Calculated properties

According to LC-ωPBE-D3(BJ)/SMD//B3LYP-D4, the aqueous cleavage of the Si-O bond of Si(CH3)(OH)2-OSi(OH)3 (a cluster model of a low-k organosilicate) by water (3 further explicit waters, in pure water, associative path) (remark: this method missed its lab check; in ωB97M-V/SMD it lies below a neighboring minimum, so is no barrier from that side) has a ΔG(separated reactants → TS1) for Si-O formation with 2 H transfers at 25 °C of 97.7 kJ/mol and a relative Gibbs energy of TS2 (Si-O cleavage and H transfer, 25 °C, separated reactants = 0) of 102.0 kJ/mol.